Calculated properties

| Compound | Space group | Method | Remark | Energy of mixing ΔE_mix (reference states: Cu2HgSnS2Se2 and Ag2HgSnS2Se2, both in space group P1) [meV per atom] |
|---|---|---|---|---|
| CuAgHgSnS2Se2 | P1 | LDA | doubtful: it includes the strain energy of another functional's geometry | -0.056 |
| Cu3AgHg2Sn2S4Se4 | #1 | LDA | doubtful: it includes the strain energy of another functional's geometry | 2.337 |